Simulation summary

Task: estimate the r2SCAN+rVV10 result for a surface N atom (bonded to H and Si, and to V of the adsorbate; donating an H bond to N; level with the adsorbate-free surface's top heavy atom) beside the adsorbed product of the step N-H* + VOCl3 → N-VOCl2* + HCl on β-Si3N4 (0001) with surface densities of 6.0 nm⁻² for NH2 and 6.0 nm⁻² for NH (0.67 nm⁻² coverage) (remark: the product may have lower forms).
Answer: d(N–H) 1.05 Å, d(N–Si) 1.76 Å, N(surface)-V(adsorbate) bond distance 1.77 Å and H-bond distance between its own H and the accepting N atom 1.79 Å

Task: estimate the r2SCAN+rVV10 result for an N atom (in C8H25HfN4; bonded to H, 2 C and Hf; donating an H bond to O) of reacted Hf(NMe2)4 (turned into C8H25HfN4 (with H from the slab, on O)) on hydroxylated wurtzite ZnO(10-10), with 3.0 terminal OH, 3.0 bridging OH and 3.0 H2O per nm² (coverage 0.75 per nm²) (remark: other products may be lower).
Answer: d(N–H) 1.04 Å, d(N–C) 1.47 Å, d(N–Hf) 2.41 Å, H-bond distance between its own H and the accepting O atom 1.80 Å and vertical distance above the highest heavy atom of the adsorbate-free surface 2.0 Å

Q: What does r2SCAN+rVV10 give for an N atom (bonded to 2 H and C, and to Ti of the surface) of intact adsorbed aniline on OH-terminated anatase TiO2(001) (4.7 terminal OH nm⁻²) (0.78 nm⁻² coverage) (remark: the real surface's full reconstruction is left out)?
A: The d(N–H) is 1.01 Å, the d(N–C) is 1.43 Å, the adsorbate–surface N–Ti bond length is 2.30 Å and the vertical distance above the highest heavy atom of the adsorbate-free surface is 0.7 Å.

Task: estimate the r2SCAN+rVV10 result for an N atom (bonded to 2 H and C, and to Si of the surface) of intact adsorbed tBuNH2 on bare (010) surface of NiSi (space group Pnma, b < a and b < c) (0.89 nm⁻² coverage) (remark: the thin slab distorts; the surface is metastable, as it has a lower form).
Answer: d(N–H) 1.03 Å, d(N–C) 1.52 Å, adsorbate–surface N–Si bond length 1.93 Å and vertical distance above the highest heavy atom of the adsorbate-free surface 1.7 Å

Q: What does r2SCAN+rVV10 give for an N atom (bonded to 2 H and N, and to Zr of the surface) of intact adsorbed N2H4 on clean m-ZrO2(-111) (0.75 nm⁻² coverage)?
A: The d(N–H) is 1.02 Å, the bond distance R(N–N) is 1.45 Å, the adsorbate–surface N–Zr bond length is 2.53 Å and the vertical distance above the highest heavy atom of the adsorbate-free surface is 0.9 Å.

Task: estimate the r2SCAN+rVV10 result for an N atom (in C16H41HfN4; bonded to H, 2 C and Hf) of reacted Hf(NEt2)4 (turned into C16H41HfN4 (with H from the slab, on O)) on Al2O3 (amorphous, 7.2 surface OH per nm²) (0.45 nm⁻² coverage) (remark: one small patch, and a learned potential made the glass; the surface is metastable, as it has a lower form; other products may be lower).
Answer: d(N–H) 1.02 Å, shortest N–C bond 1.47 Å, d_max(N–C) 1.48 Å, d(N–Hf) 2.52 Å and vertical distance above the highest heavy atom of the adsorbate-free surface 1.2 Å